DFT results

cubic MnSn in P213, no. 198 / AM05 / D(E) averaged from about 0.2 eV below to about 0.2 eV above E_F: 0.927 states/eV per atom / spin polarisation near the Fermi level: -51.93 % / maximum local spin moment: 3.166 Bohr magnetons
tetragonal CaScSb in P4/nmm, no. 129 / AM05+SOC / D(E) averaged from about 0.2 eV below to about 0.2 eV above E_F: 1.117 states/eV per atom
Au4SnIn in Cmmm / r²SCAN / D(E) averaged from about 0.2 eV below to about 0.2 eV above E_F: 0.321 states/eV per atom / direction-averaged Drude plasma frequency: 7.667 eV / directionally averaged resistivity–mean free path product: 10.19 10⁻¹⁶ Ω m²
orthorhombic GaAl3N2Bi2 in Cmm2, no. 35 / r²SCAN / D(E) averaged from about 0.2 eV below to about 0.2 eV above E_F: 0.209 states/eV per atom
tetragonal MgHfCu4Zn2 in P4/mmm, no. 123 / GGA-PBEsol / D(E) averaged from about 0.2 eV below to about 0.2 eV above E_F: 0.360 states/eV per atom
tetragonal Al4NPAs2 in P-42m, no. 111, +1% equibiaxial strain in (001) / DFT-LDA / D(E) averaged from about 0.2 eV below to about 0.2 eV above E_F: 0.034 states/eV per atom
Ti2AlC MAX phase / TM / D(E) averaged from about 0.2 eV below to about 0.2 eV above E_F: 0.359 states/eV per atom
trigonal ZrVSe3Te in P3m1, no. 156 / rVV10 / D(E) averaged from about 0.2 eV below to about 0.2 eV above E_F: 0.495 states/eV per atom / spin polarisation near the Fermi level: 68.44 % / Hill-averaged shear modulus G_H: 18.58 GPa / Young's modulus (Voigt–Reuss–Hill average): 47.23 GPa / elastic stiffness coefficient c11: 83.76 GPa / elastic stiffness coefficient c12: 33.53 GPa
TiAl3-type TaPt3 / DFT-LDA / D(E) averaged from about 0.2 eV below to about 0.2 eV above E_F: 0.401 states/eV per atom / average Fermi velocity: 5.258 10⁵ m/s
TaW5 in Cmmm, -1.2% uniaxial strain along [001] / AM05 / D(E) averaged from about 0.2 eV below to about 0.2 eV above E_F: 0.367 states/eV per atom
MoSi2-type Ti2Pd in I4/mmm, no. 139 / r2SCAN+SOC / D(E) averaged from about 0.2 eV below to about 0.2 eV above E_F: 0.586 states/eV per atom / average Fermi velocity: 4.457 10⁵ m/s
trigonal Co2Al2Ge in P-3m1, no. 164 / r2SCAN+SOC / D(E) averaged from about 0.2 eV below to about 0.2 eV above E_F: 0.608 states/eV per atom
Hf2Ti3N4 in P-3m1 / vdW-DF-cx / D(E) averaged from about 0.2 eV below to about 0.2 eV above E_F: 0.495 states/eV per atom
monoclinic La4AlGa3 in Cm, no. 8, -2% equibiaxial strain in (001) / r²SCAN / D(E) averaged from about 0.2 eV below to about 0.2 eV above E_F: 0.734 states/eV per atom / ΔE vs. the undeformed cell: 6.150 meV per atom / mean in-plane stress σ_∥ (positive = tensile): -1.757 GPa
tetragonal AuAgCu2 in I4/mmm, no. 139 / HSE / D(E) averaged from about 0.2 eV below to about 0.2 eV above E_F: 0.236 states/eV per atom / average Fermi velocity: 13.63 10⁵ m/s
tetragonal CaCu2Sn in P4/mmm, no. 123, in the unit cell of CaPd2Sn / vdW-DF3-opt2 / D(E) averaged from about 0.2 eV below to about 0.2 eV above E_F: 0.445 states/eV per atom / average Fermi velocity: 7.612 10⁵ m/s